Calculated properties

AgCuS (Pnma), Mg substituting for Cu, 1 in 8
functional: PET-OMat-S (machine-learned potential)
substitutional energy: -1.0 eV

InScN2 (#123), substitutional C on the N site (C(N)) (next to 2 In and 4 Sc), 1-in-16 replacement
functional: LDA
remark: doubtful: it includes the strain energy of another functional's geometry
substitutional energy: 4.5 eV

CoPdSi (P-62m), Ge substituting for Si (next to 6 Co and 3 Pd), 1 in 9
functional: PBEsol
substitutional energy: 0.9 eV

Ga5In3N8 (#156), substitutional Mn on the Ga site (Mn(Ga)) (site 3 of 5), 1-in-15 replacement
functional: PBEsol
remark: doubtful: two programs disagree under PBEsol
substitutional energy: 1.7 eV

beryllium fluoride (#180), substitutional Ga on the Be site (Ga(Be)), 1-in-9 replacement
functional: PBEsol
substitutional energy: 4.7 eV

antiperovskite Sr3PbO (Pm-3m), F substituting for O, 1 in 7
functional: PBE
substitutional energy: 0.6 eV

SnTiBa2O6 (#25), substitutional Cl on the O site (Cl(O)) (site 5 of 5), 1-in-24 replacement
functional: r2SCAN+D3(BJ)
remark: doubtful: it includes the strain energy of another functional's geometry
substitutional energy: 3.6 eV

AgAl (P3m1), Au substituting for Ag (site 1 of 4), 1 in 16
functional: MACE-MPA-0 (machine-learned potential)
substitutional energy: -0.2 eV